- SnSb2Te4 in R-3m, sheet, 1 layer: optB88-vdW ionization potential 5.16 eV
- TiO$_2$ (titanium dioxide) in P3$_2$21, No. 154: SevenNet-l3i5 (machine-learned potential) formation energy -3.01 eV per atom [lab value: TiO2 (phase not stated): formation enthalpy = -944.7 kJ/mol, or -3.264 eV/atom (298 K)]
- Ni1 Zr1, (010)-oriented film, ≈10 Å thick, Zr → Hf substitution at the outermost Zr sites: GGA-PBE calculated band gap 0.00 eV
- Bi1 Sb1 Se1 Te2 in C2/m, No. 12: PET-OMat-S+D3(BJ) (machine-learned potential) volume 30.9 Å³ per atom
- Cd2Zn2SeS3 in Fmm2: PET-OMat-S+D3(BJ) (machine-learned potential) bulk modulus 64 GPa
- ordered Hf$_{0.2}$Ti$_{0.8}$N in R-3m, No. 166, neutral vacant N site (site 2 of 3), cell size N$_{atoms}$ = 40: r²SCAN mean outward shift of the defect site's first shell of neighbours 0.033 Å, largest shift of a host atom 0.062 Å
- anatase-type zirconia: GGA-PBEsol lattice constant a 3.990 Å, lattice constant c 10.62 Å, density 4.840 g/cm³, mean distance to the nearest neighbour 2.061 Å, shortest distance between two atoms 2.061 Å [lab value: ZrO2 (phase not stated): density = 6.1 g/cm³ (ceramic, approximate value)]
- C11b tungsten disilicide(101), 14.8 Å thick layer: GGA-PBE work function 5.16 eV [lab value: WSi2 (I4/mmm): work function = 4.7 eV (approximate mid-value of reported values)]
- Hf1 O6 Sn1 Sr2 in I4/m, No. 87: DFT-LDA formation energy -3.35 eV per atom
- C1 Ge5 in P-1, No. 2, neutral vacant C site, Ge-rich environment, 24 atoms per supercell: r²SCAN (remark: doubtful: it includes the strain energy of another functional's geometry) formation energy 1.66 eV
- PbTiO2S in P4mm, neutral Ti-on-Pb antisite, 30-atom cell: GGA-PBE calculated widest gap near the Fermi level 1.349 eV, calculated gap between filled and empty levels 0.000 eV
- WC-type niobium nitride(11-20), 8.8 Å thick layer: GGA-PBE density of states within about 0.2 eV of the Fermi level 0.547 states/eV per atom